Simulation summary

SrRh4Ga6 [P-6m2], neutral Sr interstitial, 33-atom cell, from the pure elements by OFR2 (remark: doubtful: it includes the strain energy of another functional's geometry) => formation energy 4.51 eV
HfTiGe [#129], neutral Ti-on-Hf antisite, 24-atom cell, from the pure elements by HSE (remark: doubtful: it includes the strain energy of another functional's geometry) => formation energy 0.48 eV